Calculated properties

Sc₂SeSCl₂ (space group Pmm2) by LC-ωPBE (remark: doubtful: it includes the strain energy of another functional's geometry) → energy of mixing from ScSCl and ScSeCl in the Pmmn structure 10.32 meV/atom